Simulation summary

ErZnAsO (P4/nmm) | r²SCAN (remark: 4f moments left out) | total magnetic moment per atom 0.00 μ_B/atom
BaSr2MgSi2O8 (P-3m1) | the study of doping limits (r²SCAN, against HSE06's band edges) | n-type dopability limit below the conduction-band minimum (CBM) 1.36 eV | E_pin(p-type) − E_VBM 0.67 eV
TmRu2Ge2 (I4/mmm) | r²SCAN | volume 17.3 Å³ per atom
TiMn2 (P63/mmc), (10-11) facet | r²SCAN | WF 3.60 eV
silver thioarsenate (Pmn21) | HSE | calculated minimum vertical gap between the valence and conduction bands 1.73 eV | calculated band-gap energy (incl. SOC) 1.70 eV
V3AsN (Cmcm) | r²SCAN | shear modulus G 81 GPa | E-modulus 207 GPa
CeIr3B2 (P6/mmm) | r²SCAN | mass per unit volume 15.04 g/cc | formation energy with respect to competing phases 5 meV per atom | cohesive energy of the solid 7.04 eV atom⁻¹ | density of states at the Fermi level 0.36 per eV per atom
gallium tantalate (Pnc2) | r²SCAN | total magnetic moment per atom 0.00 μ_B/atom
Mg4InGa7Sn4N16 (I-4), (100) surface | r²SCAN | γ_surf 2.08 J/m^2
PuNi2Ga (Pmma), (001) surface | PET-MAD | E_ads(N2, molecular) (MLIP energies and geometries) -0.45 eV
orthorhombic magnesium silicon nitride (Pna21), (100) facet | the study of adsorption in HSE06 (starting from r²SCAN's structures) | oxygen adsorption energy calculated with the HSE06 hybrid functional 1.40 eV | sulfur adsorption energy calculated with the HSE06 hybrid functional -0.50 eV | E_ads(O) − E_ads(S) (HSE06) 1.90 eV
Ca5Rh14B10 (Fmmm) | r²SCAN, from the elastic constants | compressional wave speed in the polycrystal 6.57 km/s | transverse elastic wave velocity v_t of the polycrystalline material 3.65 km/s | elastic Debye temperature 511 K